* SiCl₃CH₃* dissociation into CH₃* and SiCl₃* on Ru(0001): harmonic transition-state theory on rev-vdW-DF2 (remark: this method missed its lab check on barriers; further bonds break past the saddle) base-10 logarithm of the forward reaction rate constant in s⁻¹ at 200 °C 7.3, base-10 logarithm of the forward reaction rate constant in s⁻¹ at 300 °C 8.1, base-10 logarithm of the forward reaction rate constant in s⁻¹ at 400 °C 8.6, log₁₀(k_−1/s⁻¹), reverse step, per site with θ = 1 for each reacting adsorbate, T = 300 °C -4.5, log10 of the reactive sticking coefficient at 300 °C -2.7